DFT results

compound; symmetry; theory; NN H–Se separation [angstrom]; shortest Se–Se bond length [angstrom]; NN Na–Se separation [angstrom]
NaHSe2; P1; r2SCAN; 1.49; 2.38; 2.88